First-principles data

Q: What does DFT-PBEsol give for Al$_{3}$As$_{2}$Sb [Imm2] (remark: doubtful)?
A: The mean clamped-ion dielectric constant is 10.55 and the long-wavelength refractive index n$_{∞}$ averaged over polarisation directions is 3.248.

Q: What does DFT-PBEsol give for BeCl$_{3}$Tl [C2/m]?
A: The atomic volume is 24.5 Å³ per atom.

Q: What does DFT-PBEsol give for an AsCaZn(010) slab [C2/m] (t$_{film}$ = 10.5 Å)?
A: The VBM depth below vacuum is 3.49 eV.

Q: What does DFT (r2SCAN) give for neutral antisite Zr on the Ru sublattice (14-fold site) in Ru$_{5}$V$_{4}$Zr [P4/mmm] (40-atom host supercell)?
A: The density of states within about 0.4 eV of the Fermi energy is 0.979 states/eV per atom.

Q: What does HSE06+D3 give for a 2D form of BiSb$_{3}$Se$_{4}$Te$_{2}$ [Cm] (number of layers: 3) (remark: doubtful)?
A: The VBM depth below vacuum is 5.64 eV.

Q: What does DFT-PBEsol give for neutral antisite Zn on the Si sublattice in N$_{4}$SiSnZn$_{2}$ [I$\bar{4}$] (relative to the pure elements, supercell of 40 atoms) (remark: doubtful)?
A: The energy of formation is 6.11 eV.

Q: What does DFT (LDA) give for a Ca$_{4}$NSb$_{2}$(100) slab [I4/mmm] (t$_{film}$ = 9.5 Å)?
A: The electron work function is 4.19 eV.

Task: estimate the DFT (r2SCAN) result for a Ga$_{5}$InMg$_{6}$(010) slab [C2/m] (t$_{film}$ = 19.3 Å).
Answer: electron work function 3.81 eV